[r2SCAN meta-GGA] VMoN2 (P-6m2): length of lattice vector a = 2.808 Å, lattice parameter c = 5.449 Å
[r2SCAN meta-GGA] hexagonal tantalum disilicide: length of lattice vector a = 4.773 Å, lattice parameter c = 6.569 Å; vs experimental value: a = 4.77, c = 6.55 Å (C40)
[r2SCAN meta-GGA] antifluorite lithium sulfide (Fm-3m), Li-site Na (NaLi), 1 of 32 replaced: length of lattice vector a = 5.717 Å, average distance from the impurity site to the 4 nearest atoms = 2.605 Å, relative change in mean atomic volume = 1.779 %
[r2SCAN meta-GGA] YAu2In (P63/mmc): length of lattice vector a = 4.719 Å, lattice parameter c = 9.011 Å, density = 11.42 g/cc, average nearest-neighbour interatomic distance = 2.902 Å, min. internuclear distance = 2.844 Å
[r²SCAN+D3(BJ)] 2H-TaSe2 (P63/mmc), I substituting for Se, 1 in 16: length of lattice vector a = 3.463 Å, lattice parameter c = 13.11 Å, average distance from the impurity site to the 3 nearest atoms = 2.861 Å, relative change in mean atomic volume = 1.934 %
[r2SCAN meta-GGA] silver nitrate (R-3c), Ag-site Cu (CuAg), 1 of 6 replaced: length of lattice vector a = 5.074 Å, lattice parameter c = 16.75 Å, average distance from the impurity site to the 6 nearest atoms = 2.185 Å, relative change in mean atomic volume = -4.856 %
[r2SCAN meta-GGA] Ba2Ru7O18 (P-1), O-site P (PO) (site 8 of 9), 1 of 18 replaced (remark: doubtful): length of lattice vector a = 6.902 Å, lattice parameter b = 7.167 Å, lattice parameter c = 7.480 Å, average distance from the impurity site to the 2 nearest atoms = 1.606 Å, relative change in mean atomic volume = -0.454 %
[DFT (PBEsol)] Ti3Nb3GeSi2, (10-10) film, about 12 Å thick (on the ordered crystal's own axes): length of lattice vector a = 3.519 Å, lattice parameter b = 6.814 Å, average nearest-neighbour interatomic distance = 2.576 Å, thickness d from the bottommost to the topmost atom = 10.27 Å